## Au2 Ge1 Te4 Zn1 (space group I-42m)
PET-MAD-S 1.6 (machine-learned potential) results
bulk modulus: 51 GPa

## NbPd (space group P4/mmm)
DFT-LDA results
bulk modulus: 231 GPa

## Ag1 Cu1 In4 (space group P4/mmm)
HSE06 hybrid DFT results
bulk modulus: 55 GPa

## Ag1 Zn2 Zr1 (space group Amm2)
PET-OMAD-S (machine-learned potential) results
bulk modulus: 104 GPa

## Pt3 Y2 Zn1 (space group R-3m)
HSE06 hybrid DFT results
bulk modulus: 145 GPa

## ordered Ba2As0.5P0.5 (space group P4/mmm)
DFT (PBEsol) results
bulk modulus: 31 GPa

## Nb2 Ta2 Ti1 (space group C2/m)
DFT (PBEsol) results
bulk modulus: 177 GPa

## Al1 Ca1 Ga1 S4 (space group P4/nbm)
PET-MAD-S 1.6 (machine-learned potential) results
bulk modulus: 42 GPa

## Bi1 Mo1 Sb1 (space group I4/mmm)
rVV10 results
bulk modulus: 49 GPa

## Nb1 Ti1 V1 W1 (space group F-43m)
MACE-MPA-0 (machine-learned potential) results
bulk modulus: 176 GPa

## ordered CuGa0.5Al0.5SeS (space group P1)
DFT (PBEsol) results
bulk modulus: 80 GPa

## Ag1 Sn1 Y2 (space group Amm2)
HSE06 hybrid DFT results
bulk modulus: 66 GPa